Calculated properties

Sc2Rh3Zn2 (space group C2/m) by r2SCAN → absolute value of the nuclear quadrupole coupling constant of zinc 13.3 MHz, position of the highest-frequency peak in the zinc NQR spectrum 3.63 MHz
K2PoTeO6 (space group Fm-3m) by r2SCAN → electron DOS mass m_de 0.66 m_0, effective density of states for electrons at T = 300 K 1.4e+19 per cm³, spacing of the two lowest CBs 4.27 eV, hole eff. mass 0.67 m_0, effective hole mass for density of states calculations 2.8 m_0, N_v at 300 K 1.2e+20 per cm³
CaBiVO5 (space group Pbca) by r2SCAN → hole mass along the a-axis 4.8 m_0, hole eff. mass (b direction) 7.1 m_0, effective hole mass along the crystallographic c axis 11 m_0
ThRhAl (space group P-62m) by r2SCAN → Im ε_inter at ħω = 0.5 eV 88, Im ε_inter at ħω = 0.75 eV 53, Im ε_inter at ħω = 1 eV 37, Im ε_inter at ħω = 1.25 eV 30, Im ε_inter at ħω = 1.5 eV 30, Im ε_inter at ħω = 2 eV 18